{"compound": "β-Ga2O3", "system": "Ca_{Ga} center, on the 4i site with 6 O neighbours at a mean 2.00 Å, with the pure elements as reservoirs", "method": "rev-vdW-DF2 with HSE06 band edges", "remark": "not checked against measurements", "defect formation energy with E_F halfway between the VBM and CBM [eV]": -0.44, "energetically most favorable charge state, Fermi level halfway between VBM and CBM [e]": -1}
{"compound": "m-HfO2", "system": "(Ti_{Hf}–F_{O}) defect complex, in its lowest form at each charge", "method": "HSE06", "remark": "the supercell may bias an open shell's anisotropy; its two charges lie on unlike sites or axes; not checked against measurements", "(+1/0) charge transition level above the VBM at -1.5% hydrostatic volume change [eV]": 3.348, "(+1/0) charge transition level above the VBM at +1.5% hydrostatic volume change [eV]": 3.231, "thermodynamic transition level ε(+1/0) relative to the valence band maximum under -2% biaxial strain in the (001) plane [eV]": 3.483, "thermodynamic transition level ε(+1/0) relative to the valence band maximum under +2% biaxial strain in the (001) plane [eV]": 3.161, "defect level E(+1/0) − E_v, uniaxially stressed along [100] to -1% strain [eV]": 3.334, "defect level E(+1/0) − E_v, uniaxially stressed along [100] to +1% strain [eV]": 3.226}
{"compound": "the aqueous equilibrium [Ru(H2O)6]³⁺ + C5H7NO4²⁻ ⇌ [Ru(C5H8NO4)(OH)(H2O)3]⁺ + 2 H2O", "system": "ligand, in any protonation state: L-glutamate", "method": "PBE0-D3(BJ)/SMD//B3LYP-D4 with no outer waters", "remark": "the same calculation in ωB97M-V/SMD missed its lab check; the method's mean absolute error on like measurements is 8.8 log units", "log10 of the stability constant at 25 °C": 41.9}
{"compound": "amorphous SiO2 with 4.1 OH per nm²", "system": "hexafluoroacetylacetone (enol) adsorbed, 1.45 nm² cell", "method": "optB88-vdW//r²SCAN+rVV10", "remark": "not checked against measurements; one patch of a glass that a learned potential made; the slab has a lower form", "adsorption energy for molecular (undissociated) adsorption, negative if favourable [eV]": -1.08}
{"compound": "gaseous Cu(hfac)", "system": "hfac: hexafluoroacetylacetonato", "method": "ωB97M-V//PBE0-D3(BJ)", "ground-state spin multiplicity (2S+1)": 1}
{"compound": "Sb-doped 3C-SiC (F-43m) with 6.25% of the C sites substituted (3.0×10²¹ cm⁻³)", "system": "periodic array of neutral dopants, at the undoped r2SCAN lattice, no spin-orbit coupling", "method": "TASK on r²SCAN geometries", "remark": "not checked against measurements", "doping-induced valence band edge shift (aligned at the host cores) [eV]": 0.685, "Bloch character retained by the valence band edge [%]": 54, "Sb-projected weight of the valence-band edge [%]": 30, "conduction-band shift ΔE_c relative to the undoped crystal, aligned at the host cores [eV]": -0.297, "remaining spectral weight at the bottom of the conduction band [%]": 96, "CBM weight on Sb [%]": 8.1}
{"compound": "reaction Rh(acac)3* → Rh(CH3C(O)CHC(CH2)O)(acac)2* + H* on Rh(111) precovered with 3.8 CO per nm²", "system": "1.57 nm² cell, acac: acetylacetonate", "method": "rev-vdW-DF2", "remark": "this method missed its lab check on clean surfaces' barriers; the barrier may be too high, as the path starts above the reactants' lowest state", "forward activation barrier from the adsorbed reactant [eV]": 0.41, "transition-state energy relative to that on the clean surface, both referenced to the gas phase [eV]": -0.51}
{"compound": "gaseous SiF2I2", "system": "name: difluorodiiodosilane", "method": "CCSD(T)//ωB97X-D3(BJ)", "vertical ionization potential [eV]": 10.03, "adiabatic ionization energy (AIE) [eV]": 9.85}
{"compound": "InGaZnO4 quenched into the amorphous state at 270 K ps⁻¹", "system": "Ga atom (bonded to 4 O; 3.86 Å from the defect) at interstitial H (charge -1; as H on metal; nearest metals In at 1.8 Å, In at 1.9 Å, In at 2.6 Å, Zn at 3.2 Å and In at 3.6 Å)", "method": "HSE06 on r²SCAN geometries", "remark": "such values missed their lab check; a learned potential made the glass; usually not the lowest form at this charge; the sign means little, as η is near 1", "C_Q(⁷¹Ga) [MHz]": -14.8}
{"compound": "an O vacancy near the interface of amorphous HfO2 on monolayer WSe2", "system": "1.5 Å into the amorphous HfO2 from interface 2, at a site bonded to 3 Hf", "method": "HSE06+D3(BJ)", "remark": "one site in one model; shallow levels aren't counted; a nearby site is lower; a lower state of another sort isn't counted; a lower structure may be missing", "stable charge state q for all Fermi levels in the gap of the WSe2 monolayer [e]": 2}
{"compound": "gaseous MoMeF2⁻", "system": "quintet, anion of: difluoro(methyl)molybdenum", "method": "PBE0-D3(BJ)//ωB97X-D3(BJ)", "triplet–quintet electronic energy gap, E(triplet) − E(quintet) [eV]": 0.37}
{"compound": "the aqueous conversion of [Sr(C5H7O2)(H2O)6]⁺ (dodecahedral, singlet, ligand bound by 2 carbonyl O) to [Sr(C5H7O2)(H2O)7]⁺ (tricapped trigonal prismatic, singlet, ligand bound by 2 carbonyl O)", "system": "balanced by liquid water; ligand, in any protonation state: acetylacetonate", "method": "LC-ωPBE-D3(BJ)/SMD//B3LYP-D4 with no outer waters", "remark": "not checked against measurements", "standard Gibbs energy difference (products − reactants) at 25 °C [kJ/mol]": 15.1}